With r2SCAN meta-GGA, we obtain for W substituting for Al (next to 1 N) in Al6C3N2 (R-3m) (1 in 24) (remark: doubtful) a net spin moment of the cell of 0.093 μB and a largest spin moment on one atom of 0.045 μB.
Calculations on a neutral H interstitial in Tl2InBiBr6 (R3) (30-atom cell) with WC yield a net spin moment of the cell of 1 μB and a largest spin moment on one atom of 0.405 μB.
Calculations on a neutral native Cl interstitial (Cl_i) in AgTaCl6 (R-3) (32-atom cell) with DFT (PBEsol) yield a net spin moment of the cell of 1 μB and a largest spin moment on one atom of 0.145 μB.
With AM05, we obtain for Bi at the Se position (BiSe) in AgIn2PSe2 (I-4m2) (1 in 10) a net spin moment of the cell of 0.926 μB and a largest spin moment on one atom of 0.310 μB.
With vdW-DF-C09, we obtain for a neutral Br vacancy (VBr) in RbO4Br (Pnma) (48-atom cell) a net spin moment of the cell of 3 μB and a largest spin moment on one atom of 0.801 μB.
Calculations on Ca substituting for Ta in M'-YTaO4 (P2/c) (1 in 4) with WC yield a net spin moment of the cell of 3 μB and a largest spin moment on one atom of 0.660 μB.
Calculations on a neutral Cd vacancy (site 1 of 3) in MgCd3Te4 (Pm) (32-atom cell) with r²SCAN+rVV10 (remark: doubtful: the moment doesn't fit the electron count, so bands are partly filled on this k-mesh) yield a net spin moment of the cell of 1.25 μB and a largest spin moment on one atom of 0.173 μB.
With mTASK, we obtain for Br at the S position (BrS) (site 1 of 8) in HfZr2SnS8 (P3m1) (1 in 24) (remark: doubtful: the moment doesn't fit the electron count, so bands are partly filled on this k-mesh) a net spin moment of the cell of 0.624 μB and a largest spin moment on one atom of 0.076 μB.
Calculations on Be at the Cu position (BeCu) in delafossite LaCuO2 (25% Be) with DFT (PBEsol) (remark: doubtful: the moment doesn't fit the electron count, so bands are partly filled on this k-mesh) yield a net spin moment of the cell of 0.762 μB and a largest spin moment on one atom of 0.020 μB.
With DFT (PBEsol), we obtain for Ge at the I position (GeI) (site 2 of 4) in NaAuI4O12 (P1) (1 in 8) a net spin moment of the cell of 1 μB and a largest spin moment on one atom of 0.195 μB.
Calculations on a neutral O vacancy (site 1 of 2) in Ti2VO6 (P42/mnm) (36-atom cell) with r2SCAN meta-GGA yield a net spin moment of the cell of 6 μB and a largest spin moment on one atom of 1.407 μB.
Calculations on a neutral Zn vacancy (VZn) in MgZnSeTe (R3m) (28-atom cell) with EV93 (remark: doubtful) yield a net spin moment of the cell of 0.240 μB and a largest spin moment on one atom of 0.047 μB.
With MS2, we obtain for a neutral Hg vacancy in KNaHg2Br6 (R-3) (40-atom cell) a net spin moment of the cell of 2 μB and a largest spin moment on one atom of 0.132 μB.
Calculations on N at the C position (NC) in LaCO (C2/m) (1 in 8) with DFT-LDA (remark: doubtful) yield a net spin moment of the cell of 0.000 μB and a largest spin moment on one atom of 0.000 μB.
With DFT (PBEsol), we obtain for Na substituting for Zr in ZrGeO4 (C2/c) (1 in 4) (remark: doubtful: it relaxed to a cell whose proportions differ from the given one's by over 8%) a net spin moment of the cell of 3 μB and a largest spin moment on one atom of 0.455 μB.
With DFT (PBEsol), we obtain for Pt at the Ni position (PtNi) in SrNi2F6 (P-31m) (1 in 6) (remark: doubtful: the cell isn't fully relaxed) a net spin moment of the cell of 8 μB and a largest spin moment on one atom of 1.676 μB.
With optPBE-vdW, we obtain for Si substituting for Mg in wolframite-type MgMoO4 (P2/c) (1 in 4) a net spin moment of the cell of 0.001 μB and a largest spin moment on one atom of 0.000 μB.
With rVV10, we obtain for Cl at the S position (ClS) (site 7 of 9) in Hf3Zr2S9Se (P3m1) (1 in 27) (remark: doubtful) a net spin moment of the cell of 0.491 μB and a largest spin moment on one atom of 0.070 μB.
With r2SCAN meta-GGA, we obtain for S at the I position (SI) in Cs2LiCrI6 (P-3m1) (1 in 18) a net spin moment of the cell of 8 μB and a largest spin moment on one atom of 3.192 μB.
With optB88-vdW, we obtain for a neutral Co-on-N antisite in K2NaCoN6O12 (Fm-3) (44-atom cell) a net spin moment of the cell of 2.001 μB and a largest spin moment on one atom of 1.328 μB.
Calculations on a neutral Cl vacancy (VCl) (next to 1 Mn) in Fr2MnCl4 (I4/mmm) (28-atom cell) with r²SCAN+rVV10 yield a net spin moment of the cell of 1 μB and a largest spin moment on one atom of 4.525 μB.
Calculations on Cu substituting for Sn in Pb6Sn2S7Se (Pmmm) (1 in 4) with DFT (PBEsol) (remark: doubtful) yield a net spin moment of the cell of 0.454 μB and a largest spin moment on one atom of 0.121 μB.
With r2SCAN meta-GGA, we obtain for Mg2GaHg5Te8 (P1) (close pair) (remark: doubtful) a net spin moment of the cell of 0.500 μB, a largest spin moment on one atom of 0.067 μB and an interaction energy of the pair (negative for attraction) of 0.449 eV.
With r²SCAN+rVV10, we obtain for Au at the Co position (AuCo) in Rb2AgCoCl6 (Fm-3m) (1 in 4) (remark: doubtful: the moment doesn't fit the electron count, so bands are partly filled on this k-mesh) a net spin moment of the cell of 6.75 μB and a largest spin moment on one atom of 2.277 μB.